Computed values

Crystal  Space group  Method  Volume per atom [A^3/atom]
orthorhombic Cs$_2$TiCu$_2$Po$_4$  C222  r²SCAN+rVV10  34.1
monoclinic BaAg$_2$SiF$_8$  P2/m  DFT (r2SCAN)  14.8